Simulation summary

At the transition-state theory on optB88-vdW//r²SCAN+rVV10 level, the reaction Mo(CO)6 → MoC6O6(NH2)* (in which the surface's Si-N bond parts, with what it took from the surface in brackets) at a full inhibitor layer of HCOOH (bound by HCOOH + NH2* → CHO2* + NH3; 4.3 per nm²), less one molecule per cell, on a-Si3N4 with 4.3 NH2/nm² and 4.3 NH/nm² (1.16 nm² slab cell, gas phase at 10 Pa) (remark: not checked against measurements; an unconfirmed saddle; its edge-sharing tetrahedra may be unusually reactive; one patch of a glass that a learned potential made; the slab has a lower form; with estimated vibrations) shows a log10 of the rate constant of the reaction from the adsorbed state in s⁻¹ (250 °C) of -2.5.

At the transition-state theory on optB88-vdW//r²SCAN+rVV10 level, the reaction BuCHCH2 → C6H12(CH3)* (in which the surface's Si-C bond parts, with what it took from the surface in brackets; BuCHCH2 = 1-hexene) on methylated amorphous SiO2 as a model for SiOCH, with 2.8 Si–CH3 nm⁻² and 1.4 OH nm⁻² (1.45 nm² slab cell, gas phase at 10 Pa) (remark: r2SCAN+rVV10 missed its lab check on sticking probabilities; one patch of a glass that a learned potential made; the slab may have a lower form; with estimated vibrations) shows a log10 of the rate constant of the reaction from the adsorbed state in s⁻¹ (250 °C) of -22.5.

According to transition-state theory on HSE06-D3(BJ)//r²SCAN+rVV10, the reaction [C2H3O2]* + MoF6 → F* + [C2H3O2]MoF5* at a full inhibitor layer of acetic acid (bound by AcOH + OH* → C2H3O2* + H2O; 5.4 per nm²), less one molecule per cell, on amorphous Al2O3 with 7.2 OH per nm² (1.11 nm² cell, gas at 10 Pa) (remark: not checked against measurements; from a constrained structure, not a true saddle; one patch of a glass that a learned potential made; the reference layer relaxed to a lower form; the slab has a lower form; with estimated vibrations) has a log10 of the rate constant of the reaction from the adsorbed state in s⁻¹ (400 °C) of 4.4.

According to transition-state theory on ωB97M-V//r²SCAN+rVV10, the reaction Hacac → acac* + H* (by O-H scission; Hacac = acetylacetone (enol)) on a-Ta2O5 (4.7 OH/nm²) (1.27 nm² slab cell, gas phase at 10 Pa) (remark: r2SCAN+rVV10 missed its lab check on sticking probabilities; one patch of a glass that a learned potential made; the slab has a lower form; with estimated vibrations) has a log10 of the rate constant of the reaction from the adsorbed state in s⁻¹ (250 °C) of 10.1.

At the transition-state theory on rev-vdW-DF2//r²SCAN+rVV10 level, the reaction [C5H7O2]* + Hf(MeCp)2Me(OMe) → Me* + [C5H7O2]Hf(MeCp)2(OMe)* (Hf(MeCp)2Me(OMe) = methoxo(methyl)bis(methylcyclopentadienyl)hafnium) at a full inhibitor layer of acetylacetone (enol) (bound by Hacac → C5H7O2* + ½ H2; 2.7 per nm²) on clean (110) surface of tungsten (1.48 nm² slab cell, gas phase at 10 Pa) (remark: not checked against measurements; an unconfirmed saddle; with estimated vibrations) shows a log10 of the rate constant of the reaction from the adsorbed state in s⁻¹ (250 °C) of -16.4.

According to transition-state theory on rev-vdW-DF2//r²SCAN+rVV10, the reaction O-[C4H12NSi]* + MoCl5 → O-MoCl4* + [C4H12NSi]Cl* at a full inhibitor layer of bis(dimethylamino)dimethylsilane (bound by SiMe2(NMe2)2 + H* → SiC4H12N* + C2H7N; 2.0 per nm²) on a-TiO2 (4.1 OH/nm²) (1.46 nm² slab cell, gas phase at 10 Pa) (remark: not checked against measurements; one patch of a glass that a learned potential made; the adsorbed precursor is ionized, so this holds only at about one per cell; with estimated vibrations) has a log10 of the rate constant of the reaction from the adsorbed state in s⁻¹ (400 °C) of 5.4.

At the transition-state theory on rev-vdW-DF2//r²SCAN+rVV10 level, the reaction [C5H4N]* + Hf(OtBu)4 → OtBu* + [C5H4N]Hf(OtBu)3* (Hf(OtBu)4 = tetrakis(tert-butoxo)hafnium) at a full inhibitor layer of pyridine (bound by pyridine → C5H4N* + ½ H2; 4.7 per nm²) on clean (111) surface of copper (1.48 nm² slab cell, gas phase at 10 Pa) (remark: not checked against measurements; a surface atom is drawn up, over an unknown barrier; from a constrained structure, not a true saddle; with estimated vibrations) shows a log10 of the rate constant of the reaction from the adsorbed state in s⁻¹ (250 °C) of -32.0.

According to transition-state theory on rev-vdW-DF2//r²SCAN+rVV10, the reaction [C6H17N2Si]* + Ru(EtCp)2 → EtCp* + [C6H17N2Si]Ru(EtCp)* (Ru(EtCp)2 = bis(ethylcyclopentadienyl)ruthenium) at a full inhibitor layer of bis(dimethylamino)dimethylsilane (bound by SiMe2(NMe2)2 → SiC6H17N2* + ½ H2; 1.9 per nm²) on bare Ru(0001) (1.57 nm² cell, gas at 10 Pa) (remark: not checked against measurements; a structure isn't fully relaxed; from a constrained structure, not a true saddle; with estimated vibrations) has a log10 of the rate constant of the reaction from the adsorbed state in s⁻¹ (250 °C) of -30.0.

At the transition-state theory on rev-vdW-DF2//r²SCAN+rVV10 level, the reaction RuO4 → RuO3* + O* at a full inhibitor layer of HCOOH (bound by HCOOH → CHO2* + ½ H2; 5.6 per nm²) on bare TiN(100) (1.78 nm² cell, gas at 10 Pa) (remark: not checked against measurements; its electronic state is in doubt; the adsorbed precursor is ionized, so this holds only at about one per cell; with estimated vibrations) shows a log10 of the rate constant of the reaction from the adsorbed state in s⁻¹ (250 °C) of 1.4.

According to transition-state theory on optB88-vdW//r²SCAN+rVV10, the reaction [C2H5O]* + Mo(cht)(CO)3 → [C2H5O]Mo(cht)(CO)2* + CO (Mo(cht)(CO)3 = tricarbonyl(cycloheptatriene)molybdenum) at a full inhibitor layer of ethanol (bound by EtOH → C2H5O* + ½ H2; 5.9 per nm²) on clean (110) surface of molybdenum (1.54 nm² slab cell, gas phase at 10 Pa) (remark: not checked against measurements; from a constrained structure, not a true saddle; the constraint may raise the top; with estimated vibrations) has a log10 of the rate constant of the reaction from the adsorbed state in s⁻¹ (250 °C) of -15.6.

At the transition-state theory on ωB97M-V//r²SCAN+rVV10 level, the reaction O-H* + HfCpCl3 → O-Hf(C5H5)Cl2* + HCl (HfCpCl3 = trichloro(cyclopentadienyl)hafnium) on a-HfO2 (6.7 OH/nm²) (1.19 nm² slab cell, gas phase at 10 Pa) (remark: r2SCAN+rVV10 missed its lab check on sticking probabilities; from a constrained structure, not a true saddle; one patch of a glass that a learned potential made; with estimated vibrations) shows a log10 of the rate constant of the reaction from the adsorbed state in s⁻¹ (250 °C) of -0.3.